First-principles data

Crystal & Functional & r$_{max}$(C–N), adsorbate-internal bonds [Å] \\
\hline
CH$_{3}$N(CH$_{3}$)CHC(CH$_{2}$)O* on NiSi(010) (Ni/Si termination, cell with b < a < c) & rev-vdW-DF2 & 1.50 \\